Simulation summary

crystal; symmetry; method; bulk modulus B [GPa]
La4Zn3Al; R-3m; r2SCAN; 48
InAl2C; P63/mmc; r2SCAN; 108
Y4C2F; Imma; r2SCAN; 84
Sn5O6; P21/c; r2SCAN+rVV10; 34
Mg3HfPt12; P4/mmm; r2SCAN; 216
VCo2Rh; P4/mmm; r2SCAN; 207
ErZrSb; I4/mmm; r2SCAN; 84
double perovskite Cs2NaBiCl6; -; r2SCAN+rVV10; 24